DFT results

alpha-Al2O3 [R-3c], C on O's site next to a vacancy of O, charge -1, spin 1/2, about C1 symmetry, nucleus: Al with 5 O at 1.85 to 1.99 Å, 3.27 Å from the atom with the most spin; HSE06 (remark: the isotropic part lacks core polarization); isotropic ²⁷Al hyperfine coupling a: 206 MHz; axial ²⁷Al hyperfine coupling b (A∥ = a + 2b): 12.2 MHz